DFT results

DFT (r2SCAN) gives the (0001) surface of YTc2 in P63/mmc a specific surface energy of 1.83 J m-2.

r2SCAN+rVV10 predicts that the (201) surface of V2MnK2O7 in P-421m, No. 113 (remark: perhaps lowered by a distortion) has a specific surface energy of 0.63 J m-2.

DFT (r2SCAN) predicts that the (01-13) surface of Sc7B8O3 in P-3m1, No. 164 has a specific surface energy of 2.28 J m-2.

DFT (r2SCAN) predicts that the (100) surface of Ir2P in Fm-3m has a specific surface energy of 1.99 J m-2.

DFT (r2SCAN) predicts that the (211) surface of Ru4Ba3O12 in Im-3m, No. 229 has a specific surface energy of 1.00 J m-2.

DFT (r2SCAN) gives the (100) surface of Li2SiAs2 in Fdd2, No. 43 a specific surface energy of 0.61 J m-2.

DFT (r2SCAN) gives the (102) surface of CaMgSi in Pnma a specific surface energy of 0.97 J m-2.

DFT-PBEsol predicts that the (111) surface of ReNb2B2 in P4/mbm, No. 127 has a specific surface energy of 3.60 J m-2.